Calculated properties

compound; space group; theory; m(V) [Bohr magnetons]
CdSnVF6; #163; r2SCAN+U; 2.29